Computed values

Y3PdZn3Si2 [P-62m], (10-10) surface, 17.6 Å film
functional: LDA
computed band gap: 0.0 eV